DFT results

r²SCAN gives intermetallic Y3Pd2Hg4 (space group C2/m) a computed band gap of 0.00 eV. HSE06 gives MoIrCu4 (space group F-43m) a computed band gap of 0.00 eV. r²SCAN predicts that rubidium iron gallium fluoride (RbFeGaF6) (space group P312) (sheared by +2.4% between the [0001] and [1-100] axes) (remark: doubtful: the cells may differ in a second way, such as a distortion that only some of them made, so their differences needn't come from the stated change) has a computed band gap of 1.21 eV. rev-vdW-DF2 gives In5Ga3Se7S (space group P3m1) a computed band gap of 0.31 eV. HSE06 gives Mn4C (space group Pm-3m) a computed band gap of 0.00 eV. HSE06 gives K2SnSeTe (space group P21/m) a computed band gap of 1.28 eV. vdW-DF-cx predicts that FePSe (space group P21/c) (+1.5% strain along [001], no Poisson relaxation) has a computed band gap of 0.31 eV. WC predicts that cobalt gallium germanide (Co2GaGe) (space group Fm-3m) (ε_[111] = +0.75%, uniaxial) has a computed band gap of 0.00 eV. r²SCAN predicts that intermetallic TiNb5NiPt (space group Pmm2) (biaxially strained by +0.75% in the (100) plane) has a computed band gap of 0.00 eV. SG4 predicts that copper cadmium indium selenide (Cu2CdIn2Se5) (space group Cm) has a computed band gap of 0.00 eV. r²SCAN+D3(BJ) predicts that C4Cl6 (space group C2/m) (external pressure of 6 GPa) has a computed band gap of 3.51 eV. LDA predicts that Sc3Ag2In (space group P4/mmm) has a computed band gap of 0.00 eV. r²SCAN gives Hg4CdSe4Te (space group Imm2) (constrained to the Hg4ZnSe4Te lattice) a computed band gap of 0.00 eV. DD-RSH-CAM predicts that magnesium mercury zinc telluride (MgHg2ZnTe4) (space group P-4m2) has a computed band gap of 1.31 eV. HSE06 gives intermetallic Y3PdIn5 (space group P-62m) (ε_[1-100] = -1.5%, uniaxial) a computed band gap of 0.00 eV. r²SCANh gives rhombohedral LaGaO3 (space group R-3c) (sheared by +1.8% between the [0001] and [1-100] axes) a computed band gap of 5.27 eV. When unstrained LaGaO3 (orthorhombic perovskite, Pnma) is measured, the band gap is 4.4 eV. HSEsol predicts that intermetallic GdCu2 (space group Imma) (biaxially strained by +3% in the (001) plane) has a computed band gap of 0.00 eV. HSE06 gives scandium indium gallium nitride (Sc2In3Ga2N7) (space group I4mm) a computed band gap of 1.17 eV. PBEsol0 gives ordered Al0.5Ga0.5Se (space group Cm) (constrained to the AlGaTe2 lattice) a computed band gap of 1.58 eV. PBEsol predicts that RbCrVCl6 (space group P-31c) has a computed band gap of 0.41 eV. TASK predicts that Rb2SBr4 (space group I4/mmm) has a computed band gap of 2.66 eV. HSE06 gives orthorhombic BeSiN2 (space group Pna21) a computed band gap of 6.51 eV. HSEsol predicts that intermetallic Ti5Ir6Cu (space group Immm) has a computed band gap of 0.00 eV. HSE06 gives intermetallic LaIr2Ga2 (space group I4/mmm) a computed band gap of 0.00 eV.